DFT results

PBEsol on HSE06 geometries predicts that Cr_Hf in monoclinic hafnia in No. 14 (charge +1, spin 1/2, about C1 symmetry, nucleus: O with 1 Cr at 1.77 Å and 2 Hf at 2.15 to 2.19 Å, 1.77 Å from the atom with the most spin) has an isotropic ¹⁷O HFCC of 2.79 MHz, an anisotropic ¹⁷O hyperfine coupling constant b (A∥ = a + 2b) of -12.2 MHz, a ¹⁷O NQCC of -3.09 MHz and an integrated spin magnetization in the atom's Voronoi volume of 0.039 electrons.